Computed values

1. Sn₃GeO₈ (Pmmm, no. 47), P_O defect (site 1 of 4), site fraction 1/16: SevenNet-l3i5 (machine-learned potential) energy of substitution 5.06 eV
2. RuCuAl₃ intermetallic (I4mm, no. 107), Pb_Al defect (next to 2 Al, 4 Cu and 4 Ru), site fraction 1/15: DFT (PBE) energy of substitution 2.52 eV
3. NbSiC₂ (P6₃mc, no. 186): DFT (r2SCAN) average DOS within approximately ±0.4 eV of the Fermi level 0.383 states/eV per atom
4. Li2MnF4 (Cmmm): DFT (PBEsol) highest spin moment of any atom 4.547 μ_B
5. Sn₂S₃Se (P3m1, no. 156), As_S defect (site 3 of 3), site fraction 1/12: DFT (LDA) (remark: doubtful: it includes the strain energy of another functional's geometry) energy of substitution 1.78 eV
6. In₃GaSe₂S₂ (P3m1, no. 156): PBE+D3(BJ) ρ 4.992 g/cm³, mean NN distance 2.553 Å, lattice parameter a 3.875 Å, c-axis length 16.28 Å, average distance from In to its 4 nearest neighbors 2.624 Å, average distance from Ga to its 4 nearest neighbors 2.485 Å
7. monoclinic NiWO₄ (001) surface, thickness t = 4.9 Å: HSEsol (remark: not the ground state) net spin moment 0.33 μ_B/atom
8. NiFe intermetallic (R3̄m, no. 166), Al_Ni defect, site fraction 1/16: DFT (PBEsol) energy of substitution -0.92 eV